First-principles data

## Σ17(530) grain boundary in Cu with substitutional S at the loose site
r2SCAN (our DFT code, on a learned potential's structure, mesh ang: 32) results
segregation energy normalized by the number of defects: -0.635 eV
GB energy: 0.678 J/m2

## oxygen adsorbed on -4.5%-strained Mg(0001) with a subsurface Cd layer
PET-MAD (a learned potential) results
ΔE_ads(O, θ = 1/4 ML): -5.22 eV
oxygen adsorption energy for the coverage step from 1/4 to 1/2 ML: -5.42 eV
differential adsorption energy of oxygen on going from 1/2 to 1 monolayer: -5.28 eV
O–surface stretching frequency at 1/4 ML: 226 cm-1

## silicon contacted by amorphous Ti0.50Si0.50 (wide sample 6) with Al in place of Si at site 3 of plane 2 (4 neighboring Si atoms)
r2SCAN (VASP, relaxed) results
energy change on segregation from the bulk: -1.03 eV
change in electron Schottky barrier height: 0.164 eV
volume change on adding the dopant: 2.98 Å^3

## Al for Ge in plane 4 (site 3, with 3 Ge and 1 Si as neighbours) at a contact of amorphous Ti0.50(Si,Ge)0.50 on Si0.5Ge0.5, sample 3
PET-MAD (a learned potential, unrelaxed) results
energy change on segregation from the bulk: 0.153 eV